the gas-phase dissociative ionization e⁻ + HfMeCl3 → HfCl3⁺ + CH3 + 2 e⁻ by CCSD(T)//ωB97X-D3(BJ) (remark: not checked against measurements) → thermodynamic threshold energy at 0 K 11.14 eV
gas-phase electron-impact dissociative ionization TiOCl + e⁻ → Cl⁺ + TiO + 2e⁻ by ωB97M-V//ωB97X-D3(BJ) (remark: not checked against measurements) → thermodynamic threshold energy at 0 K 17.69 eV
the gas-phase ion-pair formation e⁻ + GeCl2(OEt) → GeCl2⁻ + OEt⁺ (rearranged) + e⁻ by PBE0-D3(BJ)//ωB97X-D3(BJ) (remark: not checked against measurements) → thermodynamic threshold energy at 0 K 6.54 eV
gas-phase dissociative ionization e⁻ + VCl3(OEt) → VCl3 + OEt⁺ (rearranged) + 2 e⁻ by ωB97M-V//ωB97X-D3(BJ) (remark: not checked against measurements) → thermodynamic threshold energy at 0 K 9.36 eV
gas-phase dissociative ionization e⁻ + Ti(NH2)3(NMe2) → Ti(NH2)3 + NMe2⁺ + 2 e⁻ by PBE0-D3(BJ)//ωB97X-D3(BJ) (remark: not checked against measurements; a ground state's spin is unsure; the ion is taken intact, though it has a lower isomer) → thermodynamic threshold energy at 0 K 11.76 eV
the gas-phase dissociative electron attachment e⁻ + GeH2(NH3) → GeH(NH3)⁻ (as loosely held pieces) + H by PBE0-D3(BJ)//ωB97X-D3(BJ) (remark: not checked against measurements) → thermodynamic threshold energy at 0 K 2.33 eV
gas-phase dissociative electron attachment e⁻ + Ni(MeCp)2 → Ni(MeCp)⁻ + MeCp by r²SCAN-D4//ωB97X-D3(BJ) (remark: not checked against measurements; a ground state's spin is unsure) → thermodynamic threshold energy at 0 K 2.89 eV
reaction B(SH)(g) + e⁻ → B⁺(g) + SH(g) + 2e⁻ by r²SCAN-D4//ωB97X-D3(BJ) (remark: not checked against measurements) → thermodynamic threshold energy at 0 K 12.83 eV
dissociative electron attachment to gas-phase CHFBr$_2$ yielding CFBr$_2$⁻ + H by PBE0-D3(BJ)//ωB97X-D3(BJ) (remark: not checked against measurements) → thermodynamic threshold energy at 0 K 1.75 eV
the gas-phase dissociative ionization e⁻ + BCl(NMe2)2 → BCl(NMe2) + NMe2⁺ + 2 e⁻ by B2GP-PLYP-D3(BJ)//ωB97X-D3(BJ) (remark: not checked against measurements; a ground state's spin is unsure; the ion is taken intact, though it has a lower isomer) → thermodynamic threshold energy at 0 K 13.52 eV
dissociative electron attachment to gas-phase SiHFCl$_2$ yielding SiHFCl⁻ + Cl by ωB97M-V//ωB97X-D3(BJ) (remark: not checked against measurements) → thermodynamic threshold energy at 0 K 2.78 eV
gas-phase dissociative electron attachment e⁻ + InMe3(PMe3) → InMe2(PMe3) + CH3⁻ by r²SCAN-D4//ωB97X-D3(BJ) (remark: not checked against measurements) → thermodynamic threshold energy at 0 K 2.63 eV
the gas-phase dissociative ionization e⁻ + AlHPh → AlH + Ph⁺ + 2 e⁻ by B2GP-PLYP-D3(BJ)//ωB97X-D3(BJ) (remark: not checked against measurements) → thermodynamic threshold energy at 0 K 10.67 eV
gas-phase electron-impact dissociative ionization NbCl$_4$ + e⁻ → Cl⁺ + NbCl$_3$ + 2e⁻ by B2GP-PLYP-D3(BJ)//ωB97X-D3(BJ) (remark: not checked against measurements) → thermodynamic threshold energy at 0 K 17.07 eV
dissociative electron attachment to gas-phase MoOF$_3$ yielding MoOF$_2$⁻ + F by B2GP-PLYP-D3(BJ)//ωB97X-D3(BJ) (remark: not checked against measurements) → thermodynamic threshold energy at 0 K 3.01 eV
dissociative electron attachment to gas-phase CrO(OH) yielding Cr(OH)⁻ + O by PBE0-D3(BJ)//ωB97X-D3(BJ) (remark: not checked against measurements) → thermodynamic threshold energy at 0 K 4.47 eV
the gas-phase dissociative ionization e⁻ + MoCl2Br2 → MoClBr2 + Cl⁺ + 2 e⁻ by CCSD(T)//ωB97X-D3(BJ) (remark: not checked against measurements; some of this molecule's thresholds have a large triples correction) → thermodynamic threshold energy at 0 K 16.28 eV
gas-phase ion-pair formation e⁻ + AlMe2(CH2tBu) → AlMe2⁻ + CH2tBu⁺ (rearranged) + e⁻ by ωB97M-V//ωB97X-D3(BJ) (remark: not checked against measurements) → thermodynamic threshold energy at 0 K 8.93 eV
gas-phase dissociative ionization e⁻ + Ga(CH2Ph)Cl2 → Ga(CH2Ph)Cl⁺ + Cl + 2 e⁻ by r²SCAN-D4//ωB97X-D3(BJ) (remark: not checked against measurements) → thermodynamic threshold energy at 0 K 11.07 eV
the gas-phase dissociative ionization e⁻ + SiMe2(NHtBu) → SiMe2 + NHtBu⁺ (rearranged) + 2 e⁻ by r²SCAN-D4//ωB97X-D3(BJ) (remark: not checked against measurements) → thermodynamic threshold energy at 0 K 8.32 eV
the gas-phase dissociative ionization e⁻ + MgI(OH) → MgI⁺ + OH + 2 e⁻ by B2GP-PLYP-D3(BJ)//ωB97X-D3(BJ) (remark: not checked against measurements) → thermodynamic threshold energy at 0 K 11.98 eV
the gas-phase ion-pair formation e⁻ + RuCl3Br → RuCl2Br⁺ + Cl⁻ + e⁻ by ωB97M-V//ωB97X-D3(BJ) (remark: not checked against measurements; a ground state's spin is unsure) → thermodynamic threshold energy at 0 K 8.38 eV
polar dissociation of an isolated La(SH)$_2$ molecule to La(SH)⁺ and SH⁻ by electron impact by r²SCAN-D4//ωB97X-D3(BJ) (remark: not checked against measurements) → thermodynamic threshold energy at 0 K 7.18 eV
reaction RuH(PF$_3$)$_4$(g) + e⁻ → Ru(PF$_3$)$_4$(g) + H⁻(g) by B2GP-PLYP-D3(BJ)//ωB97X-D3(BJ) (remark: not checked against measurements) → thermodynamic threshold energy at 0 K 2.08 eV
dissociative ionization of gaseous Ru(PF$_3$)$_4$ by electron impact to give Ru(PF$_3$)$_3$ + PF$_3$⁺ + 2 e⁻ by PBE0-D3(BJ)//ωB97X-D3(BJ) (remark: not checked against measurements; a ground state's spin is unsure) → thermodynamic threshold energy at 0 K 13.11 eV
gas-phase dissociative electron attachment e⁻ + Mo(vinyl)F5 → MoF5⁻ + C2H3 by PBE0-D3(BJ)//ωB97X-D3(BJ) (remark: not checked against measurements) → thermodynamic threshold energy at 0 K -1.81 eV
H⁻ formation from gaseous BH$_2$F by electron-induced ion-pair dissociation, leaving BHF⁺ by B2GP-PLYP-D3(BJ)//ωB97X-D3(BJ) (remark: not checked against measurements) → thermodynamic threshold energy at 0 K 11.80 eV
gas-phase DEA pathway from BH(OH$_2$) to H plus a B(OH$_2$)⁻ ion consisting of weakly bound subunits by B2GP-PLYP-D3(BJ)//ωB97X-D3(BJ) (remark: not checked against measurements; a structure keeps a stray imaginary mode; the neutral has a lower form) → thermodynamic threshold energy at 0 K -2.23 eV
gas-phase dissociative ionization e⁻ + ZnMe(NHtBu) → ZnMe⁺ + NHtBu + 2 e⁻ by r²SCAN-D4//ωB97X-D3(BJ) (remark: not checked against measurements) → thermodynamic threshold energy at 0 K 10.62 eV
gas-phase dissociative ionization e⁻ + W(C2Me2)(CO)4 → W(CO)4 + MeC≡CMe⁺ + 2 e⁻, C2Me2: 2-butyne by r²SCAN-D4//ωB97X-D3(BJ) (remark: not checked against measurements) → thermodynamic threshold energy at 0 K 11.46 eV
the gas-phase ion-pair formation e⁻ + TiCl4(AsH3) → TiCl4⁻ + AsH3⁺ + e⁻ by r²SCAN-D4//ωB97X-D3(BJ) (remark: not checked against measurements) → thermodynamic threshold energy at 0 K 7.30 eV
gas-phase ion-pair formation e⁻ + BCl(NMe3) → BCl⁻ + NMe3⁺ + e⁻ by CCSD(T)//ωB97X-D3(BJ) (remark: not checked against measurements) → thermodynamic threshold energy at 0 K 8.49 eV